Crystal; Method; Remark; Result
V_O in a-In-Ga-Zn-O (In:Ga:Zn = 3:2:1); DD-PBE0; "a learned potential made the glass; not checked against measurements"; inter-sample standard deviation of the +2/0 thermodynamic charge transition level, between the lowest-energy sites of each charge state 0.21 eV
interstitial H in a non-crystalline In-Hf-Zn mixed oxide (In:Hf:Zn = 3:1:2 by moles of metal); HISS; "a learned potential made the glass; not checked against measurements; some of its traps are shallow in r2SCAN, and may ionise in a larger cell"; inter-sample standard deviation of the +1/-1 thermodynamic charge transition level, between the lowest-energy sites of each charge state 0.25 eV
H interstitial in amorphous In-Si-O (In:Si = 5:1); HSE06 (relaxed in HSE06); "a learned potential made the glass; not checked against measurements; the RPA puts such levels lower in energy"; σ[ε(+1/-1)] across samples (lowest-energy site for each q, only the hydride for q = -1) 0.15 eV
interstitial H in amorphous In-Al-Zn oxide (In:Al:Zn = 3:1:2); hybrid DFT (HSE06); "a learned potential made the glass; not checked against measurements; the RPA puts such levels lower in energy"; σ[ε(+1/-1)] across samples (lowest-energy site for each q, only the hydride for q = -1) 0.07 eV